{"formula": "hafnon (hafnium silicate)", "case": "(V_O–B_Si) defect complex, charge +1, Cs symmetry", "xc": "r2SCAN meta-GGA", "mean B–O distance (defect B to 3 O neighbours) [Å]": 1.388, "net spin magnetic moment [Bohr magnetons]": 0}